DFT results

W4Mo (I4/m), (210) surface by DFT (r2SCAN) → γ_surf 3.63 J m⁻²
(10-11) Zr2SiN surface (No. 194) by DFT (r2SCAN) → γ_surf 1.56 J m⁻²
Be8Sn7CAs12P4 (P1), (210) surface by DFT (r2SCAN) → γ_surf 0.80 J m⁻²
(110) Ca4Mg3 surface (No. 139) by DFT (r2SCAN) → γ_surf 0.59 J m⁻²